Simulation summary

CrMg5O18Si6 [P-1], dopant pair: middle by r²SCAN => net spin magnetic moment per cell 8 μB, highest spin magnetic moment among all atomic sites 3.299 μB
alpha-PbO2-type GeO2 [Pbcn], B substituting for Ge, 1 in 8 by PBEsol+U => net spin magnetic moment per cell 1 μB, highest spin magnetic moment among all atomic sites 0.415 μB
K3Ni2F7 [I4/mmm], Ba substituting for K (9-fold site), 1 in 6 by GGA-PBEsol (remark: not the ground state) => net spin magnetic moment per cell 7 μB, highest spin magnetic moment among all atomic sites 1.561 μB
Al8Fe5 [I-43m], Mo_Al defect (12-fold site), 1 in every 16 substituted by GGA-PBEsol (remark: doubtful) => net spin magnetic moment per cell 14.7 μB
Al8As7Sb [Cm], Pb substituting for Al (site 5 of 8), 1 in 16 by r²SCAN (remark: doubtful) => net spin magnetic moment per cell 0.333 μB, highest spin magnetic moment among all atomic sites 0.039 μB
Al4As3GaP2 [Imm2], Va_P⁰ defect (next to 4 Al), supercell of 30 atoms by r²SCAN => net spin magnetic moment per cell 1.002 μB, highest spin magnetic moment among all atomic sites 0.044 μB
In2Ga4PSb5 [P3m1], Sn substituting for Sb (site 2 of 5), 5% Sn by GGA-PBEsol (remark: doubtful) => net spin magnetic moment per cell 0.108 μB, highest spin magnetic moment among all atomic sites 0.006 μB
KMgSiTe4Tl [I222], Br_Te defect, 1 in every 16 substituted by GGA-PBEsol => net spin magnetic moment per cell 1 μB, highest spin magnetic moment among all atomic sites 0.272 μB
AlMgNO [Pca21], Cu_Mg defect, 1 in every 8 substituted by LDA => net spin magnetic moment per cell 1 μB, highest spin magnetic moment among all atomic sites 0.479 μB
CsScTl2Cl6 [R3], neutral Cl vacancy (site 1 of 2), 30-atom cell by EV93 => net spin magnetic moment per cell 1.002 μB, highest spin magnetic moment among all atomic sites 0.158 μB
Br5Li2Mn [Cm], Cd_Mn defect, 1 in every 4 substituted by r²SCAN => net spin magnetic moment per cell 3 μB, highest spin magnetic moment among all atomic sites 3.884 μB
Sc3In3Ga2N8 [P2/m], neutral In vacancy (site 2 of 2), 32-atom cell by HSE (remark: doubtful) => net spin magnetic moment per cell 3 μB
Al4GaIn2P7 [Imm2], Va_In⁰ defect, supercell of 28 atoms by vdW-DF-C09 (remark: doubtful) => net spin magnetic moment per cell 0.998 μB
Al2GaN3 [C2/m], Va_N⁰ defect (site 1 of 4), supercell of 48 atoms by GGA-PBEsol (remark: doubtful) => net spin magnetic moment per cell 0.288 μB, highest spin magnetic moment among all atomic sites 0.033 μB
SrCaH2B5O10Cl [P1], Si substituting for B (site 5 of 5), 1 in 10 by v2-sregTM => net spin magnetic moment per cell 0.999 μB, highest spin magnetic moment among all atomic sites 0.228 μB
AlAs2Ga3Sb2 [P1], Ga_As⁰ defect (next to 1 Al and 3 Ga), supercell of 32 atoms by HSE12s (remark: doubtful: a hybrid seldom loses a moment, so this one has probably kept a false state from its start) => net spin magnetic moment per cell 0.000 μB, highest spin magnetic moment among all atomic sites 0.000 μB
F6HgMn [R-3], F_i⁰ defect, supercell of 32 atoms by r2SCAN+rVV10 => net spin magnetic moment per cell 13 μB, highest spin magnetic moment among all atomic sites 2.556 μB
lead squarate [I41/amd], O_i⁰ defect, supercell of 36 atoms by mBEEF => net spin magnetic moment per cell 2 μB, highest spin magnetic moment among all atomic sites 1.442 μB
MgO6Y2Zr [P21/c], Va_Mg⁰ defect, supercell of 40 atoms by LDA => net spin magnetic moment per cell 1.967 μB, highest spin magnetic moment among all atomic sites 0.228 μB
K2AuAgO4 [Pm], Hg substituting for Ag, 1 in 4 by r²SCAN => net spin magnetic moment per cell 1 μB, highest spin magnetic moment among all atomic sites 0.236 μB
Fe2RuZr3 [P4/mmm], Va_Zr⁰ defect (8-fold site), supercell of 24 atoms by GGA-PBEsol => net spin magnetic moment per cell 0.000 μB, highest spin magnetic moment among all atomic sites 0.000 μB
CsNaHgTe2 [C2/m], As substituting for Te, 1 in 12 by LDA => net spin magnetic moment per cell 1 μB, highest spin magnetic moment among all atomic sites 0.699 μB
β-indium monoselenide, Ti_In defect, 1 in every 16 substituted by r2SCAN+D3(BJ) => net spin magnetic moment per cell 0.993 μB, highest spin magnetic moment among all atomic sites 0.830 μB
Fr4Se4Ti [I-42m], Va_Ti⁰ defect, supercell of 36 atoms by GGA-PBEsol => net spin magnetic moment per cell 4 μB, highest spin magnetic moment among all atomic sites 0.766 μB